Computed values

- triclinic MgSr$_2$BaTe$_4$ (P$\bar{1}$, triclinic): hybrid DFT (HSE06) energy relative to the P2/m ordering with 46% unlike pairs -19.50 meV/atom
- triclinic ordered Sr$_2$AsCl$_{0.5}$Br$_{0.5}$ (P$\bar{1}$, triclinic): OFR2 (remark: doubtful: it includes the strain energy of another functional's geometry) energy relative to the P2/m ordering with 46% unlike pairs 28.06 meV/atom
- Sc4PAsBi2 (Imma), C2/m order with 46% unlike pairs: DFT-LDA (remark: doubtful: it includes the strain energy of another functional's geometry) energy relative to the P2/m ordering with 46% unlike pairs 4.713 meV/atom
- orthorhombic BiYTl$_2$S$_4$ (Imma, orthorhombic): DFT (r2SCAN) (remark: doubtful: it includes the strain energy of another functional's geometry) energy relative to the P2/m ordering with 46% unlike pairs 145.7 meV/atom